Computed values

- Ni$_6$Pd$_2$Fe [C2/m], (0 0 1) face, slab thickness = 10.8 Å: r²SCAN DOS within ~0.2 eV of E$_F$ 0.977 states/eV per atom, DOS spin polarization near E$_F$ -68.69 %, largest atomic spin magnetic moment 3.272 Bohr magnetons
- AlMn$_2$Si [P4/mmm], (1 1 0) face, slab thickness = 8.1 Å: PBEsol DOS within ~0.2 eV of E$_F$ 0.638 states/eV per atom, DOS spin polarization near E$_F$ -37.37 %, largest atomic spin magnetic moment 2.267 Bohr magnetons
- Al$_4$CuPdY$_2$ [Amm2], (0 1 0) face, slab thickness = 10.6 Å: AM05 DOS within ~0.2 eV of E$_F$ 0.497 states/eV per atom
- GeAsSe, freestanding sheet: r²SCAN CBM depth below vacuum 4.08 eV
- ordered AgAl$_{0.5}$Ga$_{0.5}$S$_{0.5}$Te$_{1.5}$ [P1]: OFR2 electron effective mass 0.12 mₑ
- ZnAuY$_2$ [Fm$\bar{3}$m], neutral Zn-on-Au antisite, 32-atom host supercell: PBEsol DOS within ~0.4 eV of E$_F$ 0.795 states/eV per atom
- ordered Li$_3$Ta$_{0.5}$Nb$_{0.5}$O$_4$ [Pm]: PBEsol cell volume per atom 11.1 Å³/atom
- RuSe$_2$ [C2/m], freestanding sheet, 1L: PET-OMat-S (machine-learned potential) (remark: doubtful: it includes the strain energy of another functional's geometry) ΔH$_f$ -0.33 eV per atom
- RhNbZr$_2$ [P4/mmm], (1 1 0) face, slab thickness = 7.0 Å: r2SCAN+SOC DOS within ~0.2 eV of E$_F$ 1.545 states/eV per atom
- SnPb5SeTe3S2 [Pm]: HSE06 D$_{calc}$ 7.202 g/cm^3, mean nearest-neighbour (NN) spacing 2.888 Å, unit cell dimension a 7.745 Å, lattice parameter b 4.411 Å, unit-cell parameter c 11.34 Å, interaxial angle β in the conventional cell 90.56 degrees
- InNiMg [Pnma], (0 1 0) face, slab thickness = 6.4 Å: HSE03 calculated band gap 0.00 eV
- LaBS3 [P21/m]: LAK hole effective mass m$_h$* harmonically averaged over directions 0.595 mₑ
- SnGeO$_3$ [R$\bar{3}$], freestanding sheet, 1L: r2SCAN+rVV10 cleavage energy E$_{cl}$ 0.27 J/m^2
- AlV$_7$ [R$\bar{3}$m], Ga at the Al position, sublattice concentration 1/4: HSE06 energy of substitution -0.15 eV
- Al2BiSbO8 [Cmmm]: r2SCAN+rVV10 electron effective mass 0.24 mₑ
- Nb$_2$Si$_3$C$_5$ [P3m1], neutral vacancy on the C sublattice (site 1 of 5), 40-atom host supercell: PBEsol DOS within ~0.4 eV of E$_F$ 0.332 states/eV per atom
- BiAgSr [P4/nmm], (0 0 1) face, slab thickness = 22.5 Å: r²SCAN work function Φ 2.38 eV
- Hf$_2$Sb [I4/mmm], (0 0 1) face, slab thickness = 14.2 Å: r²SCAN mean nearest-neighbour (NN) spacing 3.002 Å, separation of the film's two opposite outermost atomic planes 12.44 Å, minimum nearest-neighbour distance 2.981 Å
- IrTaSi [Pnma], (1 1 0) face, slab thickness = 6.5 Å: r²SCAN DOS within ~0.2 eV of E$_F$ 0.564 states/eV per atom
- Ga$_2$AuLa$_3$ [P4/mmm]: PBEsol bulk elastic modulus 62 GPa
- HfPtSi2 [Pmn21], (010) surface, 5.7 Å film: LDA work function Φ 4.73 eV
- Mn5Fe2Ni3 [P4/mmm]: PBEsol+DMFT calculated band gap 0.00 eV
- Ga$_4$NPAs$_2$ [I$\bar{4}$2m]: r2SCAN0 cell volume per atom 18.4 Å³/atom
- GaAl$_3$P$_3$Bi [R3m]: PBEsol cell volume per atom 22.8 Å³/atom